According to HSE, Li substituting for Mg in CaMgAg4 [F-43m] (1 in 4) has a density of states within about 0.4 eV of the Fermi energy of 0.359 states/eV per atom.
At the HSE level, Y2S3 (010) [Pnma] (5.7 Å thin film) shows a specific surface energy of 0.8 J/m².
At the r²SCAN level, NbMo3S4Se4 [Cm] (remark: doubtful: it includes the strain energy of another functional's geometry) shows a formation energy of -0.9 eV atom⁻¹.
At the HSE level, CsKLaBiSe4 [P2/m] shows a directionally averaged hole effective mass (harmonic mean) of 0.711 m_0 and an alloy formation enthalpy from the P2/m parent compounds Cs2LaBiSe4 and K2LaBiSe4 of 19.97 meV per atom.
According to r²SCAN, Y2Pd6B [Fm-3m] has a unit-cell edge length a of 8.352 angstrom.
According to SOGGA, a Si dopant on an Al site (Si_Al) in La4AgZn2Al [R-3m] (substituted fraction x = 1/4) (remark: doubtful: it includes the strain energy of another functional's geometry) has a substitution energy E_sub of -0.7 eV.
According to GGA-PBEsol, Ti5AuIn4 (110) [P4/mmm] (8.3 Å thin film) has a specific surface energy of 1.5 J/m².
According to DFT-LDA, the neutral F vacancy (V_F) in CaYSe2F [P4/nmm] (pure-element reservoirs, 30-atom supercell) (remark: doubtful: it includes the strain energy of another functional's geometry) has a formation enthalpy of 4.8 eV.
At the r²SCAN level, the neutral O vacancy (V_O) (site 1 of 3) in Sc5CO5 [C2/m] (simulation box of 33 atoms) shows a density of states within about 0.4 eV of the Fermi energy of 0.241 states/eV per atom.
According to GGA-PBEsol, Fe2Ir (110) [C2/m] (10.5 Å thin film) has a specific surface energy of 3.2 J/m².
At the GGA-PBEsol level, Zn2TaNb3N8 [R-3m] shows a density of 7.113 g/cm³, an average nearest-neighbor distance of 2.050 angstrom, a unit-cell edge length a of 6.143 angstrom, a lattice constant c of 15.05 angstrom, an average bond length from Ta to its 6 closest atoms of 2.085 angstrom and an average bond length from Nb to its 6 closest atoms of 2.087 angstrom.
According to SCAN+rVV10, the neutral Sb vacancy (V_Sb) (site 2 of 3) in Sb3Te2S [P-3m1] (pure-element reservoirs, 48-atom supercell) (remark: doubtful: it includes the strain energy of another functional's geometry) has a formation enthalpy of 1.2 eV.
According to r²SCAN, Pb2Cd2Sn4Te7S [Cm] (remark: doubtful: it includes the strain energy of another functional's geometry) has a formation energy of -0.4 eV atom⁻¹.
At the optPBE-vdW level, FeCo8 (100) [I4/mmm] (14.8 Å thin film) (remark: doubtful: it includes the strain energy of another functional's geometry) shows a specific surface energy of 2.6 J/m².
At the rVV10 level, FeNb2Te5S [Cm] shows a formation energy of -0.3 eV atom⁻¹.
At the HSE level, the neutral Se vacancy (V_Se) in TlCuMnSe2 [I-4m2] (simulation box of 25 atoms) (remark: not the ground state) shows a calculated widest band gap in the vicinity of the Fermi level of 0.977 eV, a calculated HOMO-LUMO gap of 0.977 eV, a total magnetization of the cell of 25 Bohr magnetons and a highest spin moment of any atom of 4.485 Bohr magnetons.